DFT results

[r2SCAN with semicore states] a-InGaZnO4 obtained at a quenching rate of 270 K ps⁻¹, In atom (bonded to 5 O at 2.07 to 2.31 Å), pristine, quenched model 8 (remark: such values missed their lab check, which had only other elements; a learned potential made the glass): quadrupole coupling C_Q of ¹¹⁵In = 202 MHz
[r2SCAN meta-GGA] non-crystalline In–Ga–Zn oxide with [In]:[Ga]:[Zn] = 2:1:1, In atom (bonded to 6 O at 2.11 to 2.53 Å), pristine, quenched model 1 (remark: such values missed their lab check, which had only other elements; a learned potential made the glass): quadrupole coupling C_Q of ¹¹⁵In = -175 MHz, field-gradient asymmetry η = 0.72
[r2SCAN with semicore states] non-crystalline In–Ga–Zn oxide with [In]:[Ga]:[Zn] = 3:1:2, In atom (bonded to 6 O at 2.13 to 2.40 Å), pristine, quenched model 7 (remark: such values missed their lab check, which had only other elements; a learned potential made the glass): quadrupole coupling C_Q of ¹¹⁵In = 217 MHz
[HSE06 on r2SCAN geometries] non-crystalline In–Ga–Zn oxide with [In]:[Ga]:[Zn] = 2:2:1, In atom (bonded to 6 O; 3.35 Å from the defect) at interstitial H (charge -1; as H on metal; nearest metals In at 1.9 Å, In at 2.0 Å, Ga at 2.8 Å, Ga at 3.0 Å and In at 3.3 Å) (remark: such values missed their lab check, which had only other elements; a learned potential made the glass; usually not the lowest form at this charge): quadrupole coupling C_Q of ¹¹⁵In = 124 MHz
[HSE06 on r2SCAN geometries] amorphous indium gallium oxide with an atomic In:Ga ratio of 3:1, In atom (bonded to 5 O at 2.04 to 2.35 Å), pristine, quenched model 3 (remark: such values missed their lab check, which had only other elements; a learned potential made the glass; the sign means little, as η is near 1): quadrupole coupling C_Q of ¹¹⁵In = -278 MHz
[LAK on r2SCAN geometries] amorphous In2O3, In atom (neighbours O at 2.02, 2.04, 2.08 and 2.14 Å; nearest metal In at 3.33 Å; 2.19 Å from the defect) at an O vacancy (charge +2; the missing O was bonded to 4 In; nearest metals In at 2.1 Å, In at 2.2 Å, In at 2.9 Å, In at 3.0 Å and In at 3.9 Å) (remark: such values missed their lab check, which had only other elements; a learned potential made the glass): quadrupole coupling C_Q of ¹¹⁵In = 293 MHz, field-gradient asymmetry η = 0.59
[HSE06 on r2SCAN geometries] non-crystalline In–Ga–Zn oxide with [In]:[Ga]:[Zn] = 5:1:3, In atom (bonded to 6 O; 3.72 Å from the defect) at an O vacancy holding two H (charge +2; as one H on metal and a hydroxyl; the missing O was bonded to 3 In and 1 Ga; nearest metals Ga at 1.8 Å, In at 2.3 Å, In at 2.3 Å, In at 2.3 Å and In at 3.5 Å) (remark: such values missed their lab check, which had only other elements; a learned potential made the glass): quadrupole coupling C_Q of ¹¹⁵In = -214 MHz
[r2SCAN meta-GGA] non-crystalline In–Ga–Zn oxide with [In]:[Ga]:[Zn] = 2:3:1, In atom (bonded to 6 O; 2.45 Å from the defect) at interstitial H (charge +1; as a hydroxyl; nearest metals Ga at 2.4 Å, In at 2.4 Å, Zn at 2.5 Å, Ga at 2.6 Å and Ga at 2.9 Å) (remark: such values missed their lab check, which had only other elements; a learned potential made the glass): quadrupole coupling C_Q of ¹¹⁵In = -176 MHz, field-gradient asymmetry η = 0.27
[HSE06 on r2SCAN geometries] amorphous indium zinc oxide with an atomic In:Zn ratio of 1:1, In atom (bonded to 5 O; to 4 O without the defect; 2.70 Å from the defect) at interstitial H (charge -1; as a hydroxyl; nearest metals Zn at 2.4 Å, Zn at 2.4 Å, Zn at 2.5 Å, In at 2.7 Å and In at 3.0 Å) (remark: such values missed their lab check, which had only other elements; a learned potential made the glass; it may ionize in a larger cell; metals trap two of the electrons, and in HSE06 such forms are almost never as stable as charge +1): quadrupole coupling C_Q of ¹¹⁵In = 157 MHz
[LAK on r2SCAN geometries] non-crystalline In–Ga–Zn oxide with [In]:[Ga]:[Zn] = 2:1:3, In atom (bonded to 6 O at 2.08 to 2.43 Å), pristine, quenched model 1 (remark: such values missed their lab check, which had only other elements; a learned potential made the glass): quadrupole coupling C_Q of ¹¹⁵In = -214 MHz
[HSE06 on r2SCAN geometries] non-crystalline In–Ga–Zn oxide with [In]:[Ga]:[Zn] = 4:2:3, In atom (bonded to 5 O; to 4 O without the defect; 2.92 Å from the defect) at interstitial H (charge -1; as a hydroxyl; nearest metals Zn at 2.5 Å, Zn at 2.5 Å, In at 2.6 Å, In at 2.9 Å and In at 3.0 Å) (remark: such values missed their lab check, which had only other elements; a learned potential made the glass; it may ionize in a larger cell; metals trap two of the electrons, and in HSE06 such forms are almost never as stable as charge +1): quadrupole coupling C_Q of ¹¹⁵In = 100 MHz
[LAK on r2SCAN geometries] amorphous indium zinc oxide with an atomic In:Zn ratio of 1:2, In atom (bonded to 6 O; 2.64 Å from the defect) at interstitial H (charge +1; as a hydroxyl; nearest metals Zn at 2.5 Å, Zn at 2.6 Å, In at 2.6 Å, In at 2.6 Å and Zn at 2.8 Å) (remark: such values missed their lab check, which had only other elements; a learned potential made the glass): quadrupole coupling C_Q of ¹¹⁵In = -84 MHz